Simulation summary

With DFT (PBEsol), we obtain for TaAl2B6 (R-3m) (remark: doubtful: the cell and its end members may not have kept one structure) an E_mix (ref. AlB2 and TaB2, both P6/mmm) of 29.24 meV atom⁻¹.